{"formula": "low-density a-InGaZnO4 (ρ = 4.75 g/cm³)", "case": "Ga atom (bonded to 4 O; 3.25 Å from the defect) at an O vacancy holding one H (charge +1; as H on metal; the missing O was bonded to 3 In; nearest metals In at 2.0 Å, In at 2.2 Å, In at 2.3 Å, Ga at 3.2 Å and Zn at 3.6 Å)", "xc": "r²SCAN", "remark": "such values missed their lab check; a learned potential made the glass", "⁷¹Ga QCC (C_Q) [MHz]": 17.9, "quadrupole asymmetry parameter η": 0.71}
{"formula": "SiO2(101) surface (α-cristobalite) bearing 4.9 OH/nm² as single silanols", "case": "reaction O-H* + SiMe3Cl + H2O → O-SiMe3* + HCl + H2O (first ligand exchange), 1.63 nm² cell", "xc": "RPBE//r2SCAN+rVV10", "remark": "not checked against measurements", "pre-reaction co-adsorption energy of both molecules, negative for binding [eV]": -0.21, "energy of the separated products relative to the separated reactants [eV]": 0.18, "reaction energy at the most stable site found, from separated reactants to separated products [eV]": 0.18, "reaction energy to the adsorbed product state, referenced to the separated reactants, before desorption [eV]": 0.18, "energy required to desorb both gaseous products [eV]": -0.01}
{"formula": "dissociation of adsorbed CH2CH into adsorbed CH2C and H on Ir(211)", "xc": "harmonic transition-state theory on r2SCAN+rVV10//rev-vdW-DF2", "remark": "the same calculation in rev-vdW-DF2 missed its lab check on barriers", "base-10 logarithm of the forward reaction rate constant in s⁻¹ at 200 °C": 8.5, "base-10 logarithm of the forward reaction rate constant in s⁻¹ at 300 °C": 9.2, "base-10 logarithm of the forward reaction rate constant in s⁻¹ at 400 °C": 9.8, "log10 k_b (s⁻¹ per site, unit coverages) at 300 °C": 6.1}
{"formula": "AlN (wurtzite), Sc content 41.7% of all cation sites, adjacent basal planes filled in turn by Sc", "case": "stress-free, Al28Sc20N48 cell, single domain", "xc": "HSE", "elastic constant C11 [GPa]": 298, "elastic constant C12 [GPa]": 126, "elastic constant C13 [GPa]": 130, "elastic constant C33 [GPa]": 240, "elastic constant C44 [GPa]": 77}
{"formula": "diamond cubic silicon", "sg": "Fd-3m, No. 227", "case": "point defect Pt(Si), charge -1, spin 1/2, about C1 symmetry, nucleus: Si with 1 Pt at 2.31 Å and 3 Si at 2.31 to 2.41 Å, 2.31 Å from the atom with the most spin", "xc": "HSE", "remark": "not the lowest state that a search found; the ground state is unsure; rough, as it's sensitive to the k-mesh; the isotropic part lacks core polarization", "eigenvalue of A(²⁹Si) closest to zero [MHz]": 30.4, "intermediate-magnitude principal value of the ²⁹Si hyperfine tensor [MHz]": 30.6, "largest-magnitude principal value of the ²⁹Si hyperfine tensor [MHz]": 37.1}
{"formula": "clean amorphous HfO2 surface", "case": "etch step *Hf + *OH + HBr(g) → *Hf-Br + H2O(g) (HBr turning OH into H2O; once the site has reacted with 1 HBr), 1.19 nm² cell", "xc": "RPBE//r2SCAN+rVV10", "remark": "not checked against measurements; a better way to the gas may need less; one patch of a glass that a learned potential made", "desorption energy of the gaseous reaction product [eV]": 0.26}
{"formula": "pristine molybdenum (110) substrate", "case": "C atom (bonded to H, 2 C and Ru; one of 4 alike) of intact adsorbed Ru(EtCp)2, coverage 0.89 per nm²", "xc": "PBEsol ΔSCF on r2SCAN+rVV10 geometries", "remark": "not checked against measurements; partly dissociated, with a bond stretched by over 18%", "C 1s core-level shift (CLS), vacuum-aligned by adding the adsorbate-free surface's work function, referenced to C bonded to H, 2 C and Ru in an isolated Ru(EtCp)2 molecule (heavy-neighbour distances 1.43, 1.43 and 2.18 Å) [eV]": -0.65}
{"formula": "surface reaction CNH_ads → NH_ads + C_ads over Ru(10-11)", "xc": "optB88-vdW//rev-vdW-DF2", "remark": "the same calculation in rev-vdW-DF2 missed its lab check", "E_a from the adsorbed reactant [eV]": 0.91}
{"formula": "ruthenium-containing Σ = 3 (111)[1-10] symmetrical tilt (coherent twin) boundary in face-centred cubic Cu", "case": "substituting for Cu, 1.51 solute atoms per nm²", "xc": "r2SCAN + Landauer transport", "remark": "this method missed its lab check on pure metals' clean boundaries; the solute hardly binds there; the solute's site lies off the boundary plane; may not be converged", "RA_doped − RA_clean [fΩ m²]": 0.196, "ASR (area-specific resistance) [fΩ m²]": 0.221, "mean electron reflectivity [%]": 19.8, "Landauer conductance divided by cross-sectional area [×10¹⁵ S/m²]": 0.8949}